Calculated properties

IrF5 on the mixed aluminum/iridium-terminated IrAl (110) surface was studied in r2SCAN+rVV10//rev-vdW-DF2 (remark: the same calculation in rev-vdW-DF2 missed its lab check on binding energies; some starts fell apart, so it may be short-lived), where its G_ads (harmonic), 10 Pa, 200 °C equals -4.71 eV, its G_ads (harmonic), 10 Pa, 300 °C equals -4.40 eV and its G_ads (harmonic), 10 Pa, 400 °C equals -4.09 eV. HN(CH3)2 adsorbed on Al/Ni-terminated NiAl(110) was studied in r2SCAN+rVV10//rev-vdW-DF2 (remark: the same calculation in rev-vdW-DF2 missed its lab check on binding energies), where its G_ads (harmonic), 10 Pa, 200 °C equals 0.08 eV, its G_ads (harmonic), 10 Pa, 300 °C equals 0.33 eV and its G_ads (harmonic), 10 Pa, 400 °C equals 0.58 eV. SiF4 adsorbed on Si-terminated TiSi2(111) (Strukturbericht C54) was studied in rev-vdW-DF2 (remark: this method missed its lab check on binding energies), where its G_ads (harmonic), 10 Pa, 200 °C equals 0.88 eV, its G_ads (harmonic), 10 Pa, 300 °C equals 1.09 eV and its G_ads (harmonic), 10 Pa, 400 °C equals 1.29 eV. SiI3OC(CH3)(CHC(CH3)(O)) adsorbed on Si-terminated CoSi2(111) was studied in r2SCAN+rVV10//rev-vdW-DF2 (remark: the same calculation in rev-vdW-DF2 missed its lab check on binding energies; a lower, chelated state may have been missed), where its G_ads (harmonic), 10 Pa, 200 °C equals -0.13 eV, its G_ads (harmonic), 10 Pa, 300 °C equals 0.20 eV and its G_ads (harmonic), 10 Pa, 400 °C equals 0.54 eV.